Simulation summary

HISS predicts that a Si self-interstitial paired with Bi at a substitutional site in diamond cubic silicon (Fd-3m) (total magnetization (μB): 0 for q = +1, 1 for q = 0, metastable minimum for q = +1) (remark: it has rearranged away from the named sites; such barriers missed their lab check, and real ones can be far lower) has a nonradiative hole capture barrier in the Marcus approximation, charge state 0 before capture of 1.00 eV.
HSE06 predicts that Sn on the Al site in corundum (alumina) (spin state with total moment 0 μB for defect charge +1 and 1 μB for defect charge 0) (remark: one charge is never the lowest (negative U); from an extrapolated curve; such barriers missed their lab check, and real ones can be far lower) has a classical thermal barrier for electron capture from the 1D configuration-coordinate model, starting charge state +1 of 0.03 eV.
harmonic transition-state theory on rev-vdW-DF2 gives the reaction HCOOH* → HCO* + OH* on Ru(0001) precovered with 1.3 cod per nm² (1.59 nm² cell, cod: 1,5-cyclooctadiene) (remark: this method missed its lab check on clean surfaces' barriers; any barrier to entering the layer is left out) a common logarithm of the reaction probability per surface collision from the gas phase at 300 °C, layer blocking not included of -0.1.
r²SCAN predicts that a freestanding 1.12-nm-thick (101)-oriented thin film of copper dialuminide (I4/mcm) (18-atomic-layer slab, Al-terminated on both sides, unrelaxed spacing of 0.34 Å to the subsurface Cu layer, ordered F adlayer of 4.3 atoms/nm² on the top surface) has a perpendicular offset Δz of F above the highest-lying atom of the film of 1.44 angstrom and a d_min(F_ads–Al) of 1.68 angstrom.